Computed values

Q: What does HSE give for Ba₃NaO₆Ta [No. 167]?
A: The calculated band gap is 4.93 eV.

Task: estimate the HSE result for Se₄SrTb₂ [No. 62] (remark: 4f levels left out).
Answer: calculated band gap 2.12 eV

Task: estimate the HSE result for NiO₆V₂ [No. 15].
Answer: calculated band gap 3.92 eV

Task: estimate the HSE result for BiCsNaRb [No. 186].
Answer: calculated band gap 0.47 eV